Calculated properties

- interstitial C near the interface of SiO2 on 4H-SiC(11-20), 0.7 Å into the 4H-SiC from interface 2, bonded to 1 C + 3 Si at charge +2, bonded to 1 C + 3 Si at charge -2: HISS (remark: one site in one model; not converged with the cell's size; its depth differs with its charge; the same calculation in HSE06 missed its lab check) transition level above valence band of 4H-SiC (+2/+1) 0.35 eV